gas-phase ligand exchange Ir(hfac)(CO)2 + BH3 → IrH(CO)2 + BH2OC(CF3)(CHC(CF3)(O)), hfac: hexafluoroacetylacetonate
functional: transition-state theory with Eckart tunneling on ωB97M-V//ωB97X-D3(BJ)
remark: not checked against measurements; overstated, as the saddle lies below the reactants
log10 per-collision reaction probability (HPL, 100 °C): -4.6
log10 per-collision reaction probability (HPL, 200 °C): -4.6
log10 per-collision reaction probability (HPL, 300 °C): -4.5
log10 per-collision reaction probability (HPL, 400 °C): -4.4